Crystal & Space group & Theory & Result \\
\hline
Cu4VO4 & I-4 & PET-OMat-S (machine-learned potential) & volume 12 Å³ per atom \\
Hf$_{3}$GeO$_{8}$ & Pm$\bar{3}$m & r2SCAN+rVV10 & formation energy -3.2 eV per atom \\